DFT results

harmonic transition-state theory on RPBE//rev-vdW-DF2 gives the reaction CHCHCCH2O* + O* → CHCHCCHO* + OH* on Ru(10-15) a log10 of the forward rate constant in s⁻¹ (200 °C, per site at unit coverages) of -3.9, a log10 of the forward rate constant in s⁻¹ (300 °C, per site at unit coverages) of -0.9, a log10 of the forward rate constant in s⁻¹ (400 °C, per site at unit coverages) of 1.3 and a log10 of the backward rate constant in s⁻¹ (300 °C, per site at unit coverages) of -2.3. r2SCAN+rVV10 predicts that Hf(OEt)4 adsorbed on bare TiN(100) (coverage 0.56 × 10¹⁴ cm⁻², molecular state) (remark: this method missed its lab check; counts from the monomer, though the vapour can be largely dimers) has an adsorption energy (negative if bound) of -4.00 eV. PBE0-D3(BJ)//ωB97X-D3(BJ) predicts that gaseous C3F6 (name: hexafluoropropene) has a vertical ionization energy of 10.86 eV and an adiabatic ionization energy of 10.21 eV. HSE06 hybrid DFT gives interstitial H near the interface of Si3N4 on Si(001) (2.1 Å into the Si from interface 1, bonded to 1 Si at charge +1, bonded to 1 Si at charge -1, Fermi level at the VBM of Si, against H2 molecules) (remark: one site in one model; its depth differs with its charge; not checked against measurements) a formation energy (charge +1) of 0.06 eV. PBEsol ΔSCF on r2SCAN+rVV10 geometries predicts that a C atom (bonded to 3 H and S) of gaseous methanesulfonic acid (MeSO3H) (isolated molecule) has a core-level C 1s binding energy (from the vacuum level, calibrated to one measured line) of 292.10 eV and a core-level C 1s binding-energy shift (relative to C bonded to 4 H in gaseous CH4) of 1.26 eV. rev-vdW-DF2 gives the band of the rock of CH3 bonded to N (mixed with the rock of CH3 bonded to C; the higher in wavenumber of 2 such; 2 modes per cell) at the reacting site after the step N-H* + Hf(NEtMe)4 → N-Hf(NEtMe)3* + HNEtMe on (101) facet of SiO₂ (α-cristobalite) terminated by NH₂ at an areal density of 4.9 nm⁻² (cell area 1.6 nm²) (remark: such values missed their lab check in r2SCAN+rVV10; one of several forms of this termination; the product may have lower forms) a harmonic wavenumber (intensity-weighted mean) of 1197 cm-1. transition-state theory on optB88-vdW//r2SCAN+rVV10 (no better than guessing on published processes) predicts that the initial uptake of HfCl4 after the inhibitor (dimethylamino)trimethylsilane (100 Pa; a full layer wherever it stays) on bare W(110) versus amorphous Si3N4 with 4.3 NH2 and 4.3 NH per nm² (precursor at 10 Pa) (remark: r2SCAN+rVV10 missed its lab check on sticking probabilities; first steps on ideal surfaces, not a film's selectivity; one patch of a glass that a learned potential made; the limits are for a further step that takes 1 s or no time; the slab has a lower form; this approach missed its lab check on selectivity; uptake on Si3N4 may be too high; uptake on W(110) is rough) has a lower limit of log10 of the uptake rate on W(110) over that on Si3N4 (350 °C) of -6.6 and a upper limit of log10 of the uptake rate on W(110) over that on Si3N4 (350 °C) of -5.3. HISS gives an Al-for-In substitution (Al_In) in cubic In₂O₃ (In site in a shell of 6 O, mean radius 2.19 Å, charge states +1 and 0 with net moments of 1 μB and 0 μB respectively, the 0 state being metastable) a mass-weighted displacement ΔQ between the charge states (+1/0) of 3.20 amu^½ Å and a largest displacement of an atom between the charge states (+1/0) of 0.29 Å. r2SCAN+rVV10 gives a polar o-phase (Pca21) Hf₀.₅Zr₀.₅O₂ (100) film with 6 layers of metal ions and vacuum on both sides (pristine surfaces, 2×1 lateral cell, c-axis polarization, Hf and Zr occupying alternate cation planes) (remark: not checked against measurements; the k-mesh can miss a band edge) an ionisation energy (polarization's positive face) of 7.50 eV, an ionisation energy (polarization's negative face) of 8.22 eV, an electron affinity (polarization's positive face) of 3.50 eV, an electron affinity (polarization's negative face) of 4.22 eV and a theoretical band gap (counting any surface states) of 4.0 eV. RPBE ΔSCF on r2SCAN+rVV10 geometries gives an N atom (bonded to 2 C and Si, and to Al of the surface) of intact adsorbed SiH3(NEt2) on bare NiAl(110) (coverage 1.08 per nm²) (remark: not checked against measurements) a core-level N 1s binding-energy shift (relative to N bonded to 2 C and Si in gaseous SiH3(NEt2), after adding the adsorbate-free surface's work function) of -0.23 eV. HSE06 hybrid DFT predicts that an Ir-for-Mo substitution (Ir_Mo) in 2H-MoS₂ (P6₃/mmc) (remark: spin-orbit coupling matters here, and is left out; less sure for a partly filled d or f shell) has a transition level above valence band (+1/0) of 0.47 eV, a transition level below conduction band (+1/0) of 0.98 eV, a transition level above valence band (0/-1) of 0.83 eV and a transition level below conduction band (0/-1) of 0.62 eV. scalar-relativistic r2SCAN gives the Pd–Pt pair (neutral atoms, isolated) (lowest state identified, spin-unrestricted SCF) a net number of unpaired spins (2.2 Å apart) of 2. r2SCAN+rVV10//rev-vdW-DF2 gives the transformation of surface-bound Hf(NH₂)I₄ into surface-bound Hf(HI)(NH)I₃ on the hafnium/nitrogen-terminated (100) face of HfN (remark: the same calculation in rev-vdW-DF2 missed its lab check; the program warned about an electronic state) an activation barrier from the adsorbed reactant of 1.71 eV. rev-vdW-DF2//r2SCAN+rVV10 gives the reaction O(surface) + F2(g) → 2 F(surface) + 1/2 O2(g) on F-substituted rutile TiO₂(110) (initially bare, 1.7 O/nm² replaced, 2 F per O) (1.15 nm² surface cell) (remark: not checked against measurements; a rebuilt layer, which a real surface needn't reach; sensitive to the slab's thickness) a mean reaction energy (from zero up to this coverage) of -4.74 eV. HSE06-D3(BJ)//r2SCAN+rVV10 predicts that the etch step (*Si)(*SiF)2SiF + H(g) → (*SiF)2SiHF + *Si• (H• breaking the Si-Si back bond) on Si(110), with one F on each top Si atom (1.25 nm² cell) (remark: not checked against measurements) has a reaction energy (from the separated reactants to the product) of -0.85 eV. r2SCAN meta-GGA gives an O atom (bonded to 1 In and 3 Zn; 2.80 Å from the defect) at an O vacancy holding one H (charge +1; as H on metal; the missing O was bonded to 2 Ga and 1 Zn; nearest metals Ga at 1.7 Å, Zn at 1.9 Å, Ga at 2.1 Å, Ga at 2.9 Å and In at 3.5 Å) in amorphous InGaZnO_x (In/Ga/Zn molar ratio 1/3/2) (remark: not checked against measurements; a learned potential made the glass; without the cell's charged background, about 0.2 eV higher per unit of positive charge; with the core hole its sign may differ) an initial-state O 1s binding-energy shift (relative to its element's mean in the defect-free film) of 0.03 eV and an initial-state O 1s binding-energy shift (relative to the same atom without the defect) of 0.00 eV. harmonic transition-state theory on RPBE//rev-vdW-DF2 gives the formation of Ir(CO)₃* and SiCl₄* from IrCl(CO)₃* and SiCl₃* on the Si-terminated (011) facet of IrSi (unit cell with b < a < c) (remark: the surface itself rearranges; only an estimate, as no saddle converged) a log10 of the forward rate constant in s⁻¹ (200 °C, per site at unit coverages) of -6.2, a log10 of the forward rate constant in s⁻¹ (300 °C, per site at unit coverages) of -2.9, a log10 of the forward rate constant in s⁻¹ (400 °C, per site at unit coverages) of -0.5 and a log10 of the backward rate constant in s⁻¹ (300 °C, per site at unit coverages) of 2.7. B2GP-PLYP-D3(BJ)//ωB97X-D3(BJ) predicts that gaseous ZrCl2(NMe2)2 (name: dichlorobis(dimethylamido)zirconium) (remark: not checked against measurements) has a vertical ionization energy of 8.56 eV, an adiabatic ionization energy of 7.82 eV, an adiabatic electron affinity of 0.39 eV and an anion vertical detachment energy of 1.00 eV. PBEsol on HSE06 geometries gives a vacancy of Ga in InGaZnO4 (P2/m) (Ga and Zn ordered in rows, charge 0, spin 1/2, about C1 symmetry, nucleus: O with 1 Zn at 1.99 Å and 3 In at 2.15 to 2.18 Å, 2.8 Å from the atom with the most spin) (remark: the state is in doubt) an isotropic ¹⁷O hyperfine coupling a of 1.47 MHz, an axial ¹⁷O hyperfine coupling b (A∥ = a + 2b) of -4.96 MHz, a quadrupole coupling eQVzz/h of ¹⁷O of -1.02 MHz and a net spin on the atom (in its Voronoi cell) of 0.029 electrons. r2SCAN-D4//ωB97X-D3(BJ) gives the reactant complex of the gas-phase oxidative addition Rh(C2H4)(acac) + CH3CH2I → Rh(C2H4)(C2H5)(acac)I (singlet; acac: acetylacetonate) (remark: not checked against measurements) an enthalpy at 298 K relative to the separated reactants of -111.1 kJ/mol. HSE06 hybrid DFT gives Al-for-Hf substitution in a monoclinic HfO₂(001) stack with Ti₃AlC(001) electrodes on both sides (2.8 Å from the electrode's outer plane at interface 1, at a site bonded to 6 O, 7.5×10¹³ per cm²) (remark: one site in one model; run without spin; only its sign was checked against measurements) a shift of the electron barrier (positive if the effective work function rises) of 0.17 eV. scalar-relativistic CCSD(T) predicts that an isolated pair of neutral C and Os atoms (lowest electronic state found, head-on collision, by centre-of-mass energy) (remark: not checked against measurements; less sure, as one determinant describes the pair poorly) has a distance of closest approach (at 300 eV) of 0.643 Å. HSE06 hybrid DFT predicts that amorphous indium zinc oxide (2:1 In:Zn) with one O replaced by N (where the host O had one 2.09 Å bond to Zn and three bonds to In of 2.15, 2.17 and 2.21 Å) (remark: a learned potential made the glass; not checked against measurements, and a related check on crystals missed; the RPA puts such levels lower in energy; one site in one model) has a transition level below conduction band (+1/-1) of 0.20 eV. r2SCAN meta-GGA predicts that substitutional N at the O site in a-InGaZnO with In:Ga:Zn = 5:1:6 (site: O, original bond lengths: O–Zn 2.02 and 2.03 Å, O–In 2.17 and 2.19 Å) (remark: a learned potential made the glass; not checked against measurements, and a related check on crystals missed; a single hole may be bound too weakly; one site in one model; in a larger cell the conduction band may take its electrons) has a transition level below conduction band (0/-1) of -0.01 eV and a transition level above valence band (0/-1) of 1.03 eV. r2SCAN meta-GGA gives substitutional Cl at the O site in a-InGaZnO with In:Ga:Zn = 3:2:1 (charge +1, as a chloride ion, with Cl bonded to Ga at 2.30 Å, Zn at 2.46 Å, In at 2.75 Å, In at 2.99 Å) (remark: a learned potential made the glass) a highest harmonic wavenumber of the defect's atoms, with the host held of 264 cm-1 and a Bader charge of that Cl of -0.64 e. rev-vdW-DF2//r2SCAN+rVV10 predicts that W(NtBu)2(NMe2)2 adsorbed on amorphous Si3N4 with 4.3 NH2 and 4.3 NH per nm² (coverage 0.43 × 10¹⁴ cm⁻², molecular state) (remark: not checked against measurements; partly dissociated, with a bond stretched by over 18%; one small patch, and a learned potential made the glass; the surface is metastable, as it has a lower form; a bond of the surface opens) has an adsorption energy (negative if bound) of -1.15 eV. detailed balance with unit sticking on optB88-vdW//rev-vdW-DF2 gives C2H4 adsorbed on Si-terminated Mo5Si3(110) (remark: the same calculation in rev-vdW-DF2 missed its lab check on binding energies) a log10 of the desorption rate constant in s⁻¹ (200 °C) of 2.3, a log10 of the desorption rate constant in s⁻¹ (300 °C) of 4.8 and a log10 of the desorption rate constant in s⁻¹ (400 °C) of 6.5. PBEsol on HSE06 geometries predicts that an O vacancy (charge 0; 3.5 Å into the amorphous SiO2 from the interface; nearest its centre are Si at 1.4 Å, Si at 1.6 Å and O at 2.3 Å) in a stack of m-HfO₂(001)/a-SiO₂ heterostructure (remark: atoms' shifts narrowly missed their lab check; one small model of the interface) has an initial-state Si 2p binding-energy shift caused by the defect (one atom 1.4 Å from the defect's centre) of -0.15 eV, an initial-state Si 2p binding-energy shift caused by the defect (one atom 1.6 Å from the defect's centre) of -0.14 eV, an initial-state O 1s binding-energy shift caused by the defect (one atom 2.3 Å from the defect's centre, the lower in value of 2 sorts there) of 0.02 eV, an initial-state O 1s binding-energy shift caused by the defect (one atom 2.3 Å from the defect's centre, the higher in value of 2 sorts there) of 0.23 eV, an initial-state O 1s binding-energy shift caused by the defect (one atom 2.5 Å from the defect's centre) of 0.00 eV and an initial-state O 1s binding-energy shift caused by the defect (one atom 2.6 Å from the defect's centre, the lower in value of 2 sorts there) of -0.04 eV. CCSD(T)//ωB97X-D3(BJ) predicts that the gas-phase dissociation GaMeBr2 → GaBr2 + CH3 (remark: not checked against measurements) has a bond dissociation energy at 0 K of 3.16 eV. r2SCAN+rVV10 gives the reaction Y* + CH3OH(g) → Y(OCH3)* + H* (on O) at a top Y atom (originally bonded to 5 O) on clean Y₂O₃(111) slab with the bixbyite structure (1.94 nm² surface cell) (remark: not checked against measurements; a state may be metastable) a reaction energy of the ligand's uptake of -0.67 eV. ωB97M-V//ωB97X-D3(BJ) predicts that gaseous Co(O)H2 (name: dihydridooxocobalt) (remark: a species has a lower, rearranged form) has a Co 3d share of the orbital emptied by vertical ionization of 67 %, a O 2p share of the orbital emptied by vertical ionization of 28 % and a root-mean-square radius of the orbital emptied by vertical ionization of 1.1 Å. r2SCAN-D4//ωB97X-D3(BJ) gives the gas-phase dissociation InEt3 → InEt2 + C2H5 (remark: not checked against measurements) a bond dissociation energy at 0 K of 2.12 eV.